First-principles data

Crystal; System; Functional; Remark; ¹⁷O Fermi contact term [MHz]; Smallest-magnitude ¹⁷O A-tensor principal component [MHz]; Intermediate-magnitude principal value of the ¹⁷O hyperfine tensor [MHz]; Largest-magnitude ¹⁷O A-tensor principal component [MHz]
glassy InGaZnO4; "O atom (neighbours Zn at 1.95 Å (which has 4 O), Zn at 2.04 Å (4 O), In at 2.13 Å (5 O), In at 2.38 Å (6 O); 2.61 Å from the defect) at interstitial H (charge 0; as H on metal; nearest metals Zn at 1.7 Å, In at 1.9 Å, Ga at 2.8 Å, Zn at 2.8 Å and In at 2.9 Å)"; HSE06 on r2SCAN geometries; "a learned potential made the glass; the structure isn't a minimum in HSE06; this form is never the stable one in HSE06"; -10.9; 1.3; 1.4; -35.4